First-principles data

compound & symmetry & system & theory & surface formation energy [J m-2] \\
\hline
Y2Rh2In & Immm & (010) surface, 8.7 Å film & r2SCAN & 1.5 \\